Calculations on Mn3Ir2Se8 (C2/m) with HSE06 (remark: not the ground state) yield a mean atomic volume of 22.6 Å³/atom.